DFT-HSE06 gives KCoMoCl6 (potassium cobalt molybdenum chloride) [C2] a largest sphere-integrated Co moment magnitude of 2.68 μ_B and a largest sphere-integrated Mo moment magnitude of 2.12 μ_B.
DFT-r2SCAN predicts that the Zn-Sn compound ZnSn2 [Fm-3m] has a wavelength of the reflectance dip of 400 nm and a reflectance at the dip of 48 %.
DFT-r2SCAN gives the Mn-Pt compound MnPt3 [I4/mmm] a ⟨V_Bader⟩(Mn) of 9.7 Å³ and a ⟨V_Bader⟩(Pt) of 16.8 Å³.
DFT-r2SCAN gives the Cu-Zn compound CuZn3 [Pmm2] (remark: metallic, and in good metals electrons carry most of the heat) a Pugh's ratio B/G of 2.02, a longitudinal elastic wave velocity (v_l) of 4.82 km/s, a transverse speed of sound of 2.63 km/s, an average sound velocity of 2.94 km/s, a θ_D of 370 K and a theoretical minimum κ_L of 1.0 W/(m K).
DFT-r2SCAN gives GeNi6Sb [P4/mmm] a density of states at the Fermi level with spin-orbit coupling of 0.46 per eV per atom.
r²SCAN shifted to the HSE06 gap predicts that AmB4Ga3O12 [C2] has a zero-frequency electronic refractive index of 1.75, an ε_inf of 3.08, an index of refraction n for 589 nm light of 1.77, a birefringence Δn at long wavelengths of 0.063, a birefringence at 589 nm of 0.066 and an Abbe no. of 64.
r²SCAN shifted to the HSE06 gap predicts that KLaTiO4 [P4/nmm] has an ordinary index n_o at 589 nm (E ⊥ c) of 2.02 and a refractive index at 589 nm for light polarized along c of 2.09.
r²SCAN+U gives AsCa2MnO6 [P2_1/m] a pressure derivative of the band gap of -4.9 meV/GPa, a computed derivative of the band gap with respect to ln V of 0.79 eV, a computed slope of the minimum direct gap vs. ln(V/V_0) of 0.79 eV, a log-log slope of magnetic moment versus volume of 0.29 and a bulk modulus (K) of 160 GPa.
DFT-r2SCAN gives Fe14CoGe (iron cobalt germanide) [Cmmm] a μ_Co of 1.99 μ_B and a μ_Ge of -0.09 μ_B.
DFT-r2SCAN gives RhTe2 [C2/m] an unscreened plasma frequency of 2.26 eV, a v_F,rms of 4.75 ×10⁵ m/s, a ρ_0 × λ of 50.0 ×10⁻¹⁶ Ω m², a ħω_p,min of 1.11 eV, a maximum plasma frequency of 2.84 eV and a resistivity–mean free path product along the best axis of 34.2 ×10⁻¹⁶ Ω m².
DFT-r2SCAN gives O12Se2TlV3 [P6_3] an E_form of -1.82 eV atom⁻¹.
DFT-r2SCAN gives ScHfBi [I4/mmm] a magnitude of the Hf quadrupole coupling constant of 1146 MHz, a frequency of the uppermost Hf NQR line of 243 MHz, an electric field gradient V_zz at Bi of 3.09 ×10²¹ V/m², an EFG asymmetry parameter η at the Bi site of 0.00, a magnitude of the Bi quadrupole coupling constant of 31.6 MHz and a frequency of the uppermost Bi NQR line of 5.26 MHz.